Computed values

crystal, system, method, remark, "solute segregation energy, referenced to a substitutional site in bulk NiSi2 (negative values favour segregation) [eV]"
Ni substituting for Si at the Σ5 (210)[001] symmetric tilt grain boundary in fluorite NiSi2, "antisite on the Si sublattice, 0.2 Å from the boundary plane, areal density 1/1.30 nm⁻²", r²SCAN, not checked against measurements, -0.21